Computed values

[derived from G0W0 from HSE06] NaZnP [P4/nmm], start: HSE06: band gap increase from HSE06 to G0W0 = 0.42 eV
[HSE06 hybrid DFT] LiScS2 [Pm, #6]: computed smallest direct gap = 2.08 eV